DFT results

We ran r2SCAN meta-GGA on LiTaAs2O6 (C2) and found that its hole eff. mass (17° from ab-plane normal) is 2.8 m0, its effective hole mass along a direction 17° from the a axis is 4.2 m0 and its hole effective mass along the b axis is 6.3 m0.
When Mg2Ga2Te5 (P-3m1) is calculated with r²SCAN+rVV10, the in-plane (ab) hole effective mass is 0.82 m0.
We ran r²SCAN+rVV10 on C12H6Li2O4 (P21/c) and found that its hole effective mass along the b axis is 1.4 m0 and its hole effective mass along c is 5.9 m0.
When LaCdPO (R-3m) is calculated with r2SCAN meta-GGA, the in-plane (ab) hole effective mass is 0.44 m0 and the hole effective mass along c is 3.0 m0.